RbZn2BO3Br2 (R32), Ga substituting for Zn, 1 in 8 by PBEsol (remark: doubtful: the result may have an error that comes from the set-up or the analysis) → maximum local spin moment 0.187 μ_B
MnNiZn6 (P4/mmm), neutral Zn vacancy (site 2 of 2), 32-atom cell by LDA → DOS near EF (about ±0.4 eV) 0.447 states/eV per atom, near-EF spin polarization -15.51 %, net spin magnetisation per cell 11.59 μ_B, maximum local spin moment 2.992 μ_B